Q: What does DFT (LDA) give for substitutional arsenic on the tellurium site (site 2 of 2) in ordered CdS0.25Te0.75 (#31) (As doping level: 16.7%)?
A: The calculated largest Eg near the Fermi energy is 0.487 eV and the calculated ε(lowest unoccupied) − ε(highest occupied) is 0.000 eV.

Q: What does DFT-r2SCAN give for a neutral Y vacancy in Y2Ga3Al3 (Pmmm) (32-atom cell)?
A: The electronic density of states near the Fermi level (within about 0.4 eV) is 0.345 states/eV per atom.

Q: What does DFT-HSE06 give for ZnCdMgTe3(010) (#44) (slab thickness = 6.7 Å)?
A: The surface formation energy is 0.30 J/m².

Task: estimate the DFT-HSE06 result for IrSc2Mg(110) (#123) (slab thickness = 13.2 Å) (remark: doubtful: it includes the strain energy of another functional's geometry).
Answer: surface formation energy 1.14 J/m²

Q: What does DFT-HSE06 give for substitutional chlorine on the tellurium site in cubic SnTe (1 of 16 replaced)?
A: The calculated ε(lowest unoccupied) − ε(highest occupied) is 0.000 eV.

Q: What does DFT-HSE06 give for the (010) surface of FeBi2F8 (C2/m) (11.0 Å film)?
A: The CBM depth below vacuum is 2.79 eV.

Q: What does DFT-HSE06 give for Nb substituting for U in UPd2Ga (Pnma) (25% Nb)?
A: The electronic density of states near the Fermi level (within about 0.4 eV) is 0.427 states/eV per atom, the spin polarization P close to the Fermi level is 2.90 %, the net spin magnetisation per cell is 6.006 μ_B and the largest atomic spin magnetic moment is 2.021 μ_B.

Q: What does MACE-MPA-0 (machine-learned potential) give for MnFe2Ni (P3m1)?
A: The lowest Γ-point phonon frequency excluding acoustic modes (imaginary reported as negative) is 79.98 1/cm.

Task: estimate the DFT-HSE06 result for MgBaS2(100) (#62) (slab thickness = 10.7 Å).
Answer: surface formation energy 0.57 J/m²

Q: What does BEEF-vdW give for NiCoIr2(100) (#119) (slab thickness = 7.2 Å)?
A: The electronic density of states near the Fermi level (within about 0.2 eV) is 1.507 states/eV per atom, the spin polarization P close to the Fermi level is -29.75 % and the largest atomic spin magnetic moment is 1.706 μ_B.

Q: What does TM give for an ultrathin sheet of ReWTaS6?
A: The ionisation energy is 5.69 eV.

Task: estimate the PET-MAD-S 1.6 (machine-learned potential) result for Ga2TiV2 (#127).
Answer: average volume per atom 14.6 Å3/atom

Q: What does SCAN give for α-Ta5Si3 (#140)?
A: The electronic density of states near the Fermi level (within about 0.4 eV) is 0.353 states/eV per atom.

Task: estimate the PBEsol+U result for the (10-10) surface of CsVI3 (P63/mmc) (20.7 Å film) (remark: not the ground state; doubtful: it includes the strain energy of another functional's geometry).
Answer: surface formation energy 0.07 J/m²

Q: What does DFT-PBEsol give for substitutional manganese on the iron site in FeLa2NaO6 (#148) (1 of 4 replaced)?
A: The ΔE_sub is -0.74 eV.

Q: What does DFT-HSE06 give for the (11-20) surface of Sc2In3N5 (R3m) (3.5 Å film)?
A: The avg. NN distance rNN is 1.999 Å, the extent of the slab's atomic coordinates along the surface normal is 2.176 Å and the closest atom–atom distance is 1.966 Å.

Q: What does rVV10 give for a neutral hafnium vacancy (site 3 of 3) in Ta2Hf3S2Se8 (#8) (30-atom host supercell) (remark: doubtful: it relaxed to a cell whose proportions differ from the given one's by over 8%)?
A: The electronic density of states near the Fermi level (within about 0.4 eV) is 0.272 states/eV per atom.

Q: What does MACE-MPA-0 (machine-learned potential) give for Ru3Zr2HfGe2Si (#38)?
A: The bulk elastic modulus is 210 GPa.

Task: estimate the HSE06+D3(BJ) result for substitutional phosphorus on the tellurium site (site 6 of 7) in ordered Zr0.75Ti0.25Se0.25Te1.75 (#156) (1 of 21 replaced).
Answer: ΔE_sub 0.89 eV

Q: What does DFT-PBEsol give for GaFe4Ti3(110) (#123) (slab thickness = 6.2 Å)?
A: The avg. NN distance rNN is 2.454 Å, the extent of the slab's atomic coordinates along the surface normal is 4.726 Å and the closest atom–atom distance is 2.373 Å.

Task: estimate the HSE06+D3(BJ) result for a neutral Te vacancy in Hg2TeBr3 (P21/c) (24-atom cell, from the pure elements) (remark: doubtful: it includes the strain energy of another functional's geometry).
Answer: formation energy E_f 1.41 eV

Q: What does DFT-r2SCAN give for the (100) surface of Na3VBr6 (C2) (13.4 Å film)?
A: The CBM depth below vacuum is 5.69 eV.

Task: estimate the DFT-HSE06 result for substitutional iron on the cadmium site in CdSiP2 (#122) (1 of 10 replaced).
Answer: a-axis lattice constant 5.671 Å, cell length c 10.47 Å, average distance from the dopant site to its 4 nearest neighbors 2.441 Å and change in cell volume per atom -0.937 %

Task: estimate the PBEsol+D3(BJ) result for a (110)-cut slab of BiCuCa (thickness ~9 Å, Mg replacing the outermost Ca atoms).
Answer: CBM depth below vacuum 3.92 eV